At the HISS level, Au on Ge's site in diamond-cubic Ge (space group Fd-3m) (net spin 1 μB at charge 0 and 0 μB at charge -1) (remark: the spin is unsure; other motions may carry the capture; such barriers missed their lab check, and real ones can be far lower) shows a Marcus hole-capture barrier, q = -1 of 0.12 eV.
According to r²SCAN + T-matrix and Boltzmann transport, the Y_Ge defect in tetragonal GeO2 (charge -1, no free-carrier scattering, 1e20 defects/cm³, 300 K, relaxation-time approximation) (remark: this method missed its lab check on dopants that give free carriers; the defect's scattering is probably a little low; rough, as an atom is too loosely held to be harmonic) has a frequency at which the cumulative κL reaches 50% of its total of 3.7 THz and a phonon MFP at 50% thermal conductivity accumulation of 70 nm.